Simulation summary

crystal	symmetry	case	theory	remark	substitution energy [eV]
Ru-Ir compound RuIr3	I4/mmm, #139	Pd substitutional on Ru (PdRu), 1 in 8	AM05	doubtful: it includes the strain energy of another functional's geometry	0.46
silver indium selenide (AgInSe2)	R-3m, #166	Pt substitutional on In (PtIn), 1 in 7	r²SCAN	-	0.85
tungsten oxide (WO3)	P4/nmm, #129	Li substitutional on W (LiW), 1 in 8	r²SCAN	doubtful: two programs disagree under PBEsol	12.08
indium gallium aluminum phosphide (InGa4AlP6)	C2, #5	Mg substitutional on In (MgIn), 1 in 4	LDA	doubtful: it includes the strain energy of another functional's geometry	0.33
CaSiN2	Pna2_1, #33	P substitutional on N (PN) (site 1 of 2), 1 in 16	r²SCAN+D3(BJ)-ATM	-	2.53
YbMnSb2	P4/nmm	Mo substituting for Mn, 1 in 8	GGA-PBEsol	-	0.47
Y-Ni compound YNi3	C2/m, #12	Lu substitutional on Y (LuY) (16-fold site), 1 in 9	r²SCAN	-	-0.27
Au-Cu compound Au5Cu3	Cmmm, #65	Ni substitutional on Au (NiAu) (site 1 of 3), 1 in 20	r²SCAN	-	0.21
Sc-Mn-Rh compound ScMnRh2	P4/mmm, #123	Pt substitutional on Rh (PtRh), 1 in 16	r²SCAN+rVV10	-	-0.68
Au-Sn compound Au2Sn3	R-3c, #167	Pt substitutional on Au (PtAu), 1 in 12	GGA-PBEsol	-	-0.77
manganese nickel silicide (Mn2Ni3Si)	P6_3/mmc, #194	Zn substitutional on Si (ZnSi), 1 in 6	HSE06	-	1.58
Si2CGe	Pmm2, #25	B substitutional on Si (BSi) (site 6 of 6), 1 in 24	LDA	doubtful: it includes the strain energy of another functional's geometry	-0.87